Calculated properties

Compound	Space group	System	Theory	Remark	Work function [eV]
K2Cd3SnP4	Cm, no. 8	(010)-oriented surface, 6.4 Å thick film	BEEF-vdW	-	4.36
Hf2Au3Cu	P4mm	(110) surface, 7.4 Å film	r2SCAN	-	4.45
ZrMnPt2	I4/mmm, no. 139	(100)-oriented surface, 12.0 Å thick film	HSE06	-	4.10
NbTe2	-	2D form	LDA	-	5.34
Pt5NiGe3	Amm2, no. 38	(010)-oriented surface, 11.5 Å thick film	r2SCAN+rVV10	-	5.14
Au3AgCu2	P4/mmm	(110) surface, 8.0 Å film	HSE06	doubtful	4.66
Cr2O3	-	(010)-oriented slab, roughly 8 Å in thickness, outermost Cr sites occupied by Mn	MS-B86bl	-	4.13
Zr5In	Cmmm, no. 65	(100)-oriented surface, 8.8 Å thick film	PBEsol	-	3.93
Ru5Rh	R32, no. 155	(10-10)-oriented surface, 4.0 Å thick film	r2SCAN	-	4.41
Y6C2NTe3	-	(010) film, about 11 Å thick ({11-20} on the underlying hexagonal axes)	r2SCAN	-	3.13
ScCr6Ge6	P6/mmm, no. 191	(10-11)-oriented surface, 3.8 Å thick film	r2SCAN+rVV10	doubtful: the cells may be in different spin or electronic states, so their differences needn't come from the stated change	4.71
MgNb2S4	Pnnm, no. 58	(001)-oriented surface, 8.4 Å thick film	PBEsol	-	4.16
Y2InSn2	P4/mbm	(100) surface, 3.9 Å film	HISS	-	4.74
MgNi5	-	(010) film, about 11 Å thick, with Au for the outermost Ni	mBEEF	doubtful	5.32
MnAu3	-	(0001)-oriented slab, roughly 9 Å in thickness, outermost Au sites occupied by Cu	HSE06	-	4.22
ScHf2Zn9	C2/m, no. 12	(100)-oriented surface, 8.4 Å thick film	LDA	-	3.86
RbTeF6	-	(11-20)-oriented slab, ~8 Å thick, indexed on the ordered crystal's axes, outermost F replaced by Cl	SOGGA	-	6.66
Ti8Ta	I4/mmm, no. 139	(110)-oriented surface, 6.1 Å thick film	HSEsol	-	4.00
SrMgPt2Sn	I-4m2, no. 119	(100)-oriented surface, 8.7 Å thick film	r2SCAN	-	3.60
Ti5Cr	Cmmm, no. 65	(100)-oriented surface, 6.7 Å thick film	r2SCAN	-	4.51
AgCu5	Amm2, no. 38	(110)-oriented surface, 4.4 Å thick film	r2SCAN	-	4.26
MgPt2Ni	I4/mmm, no. 139	(100)-oriented surface, 7.8 Å thick film	PBEsol	-	4.68
Ta4Mo	-	(100)-oriented slab, ~11 Å slab cut parallel to the {210} planes of the cubic parent structure	WC	-	3.60
Co5GeSi4	P4/m, no. 83	(101)-oriented surface, 9.7 Å thick film	r2SCAN	-	4.74
CaPtPdIn	F-43m, no. 216	(110)-oriented surface, 9.4 Å thick film	r2SCAN	doubtful	3.12
Ta2Te3	C2/m, no. 12	2D form, 2-layer stack	PBEsol	-	4.55
PtAuGa2	-	(110) film, about 9 Å thick (on the ordered crystal's own axes), with In for the outermost Ga	PBEsol	-	4.08
PtPdIn	C2/m, no. 12	(010)-oriented surface, 4.1 Å thick film	HSE06	-	4.50
TiNbNi2Zn2	P-3m1, no. 164	(11-20)-oriented surface, 8.5 Å thick film	HSE06	-	4.74
WCo3Al2	P4/mmm, no. 123	(101)-oriented surface, 7.9 Å thick film	PBEsol	-	4.26
Y5RuCu4	-	(110)-oriented slab, roughly 7 Å in thickness, outermost Cu sites occupied by Ag	LDA	-	3.23
Rh3In	I4/mmm	(100) surface, 7.9 Å film	r2SCAN	-	4.79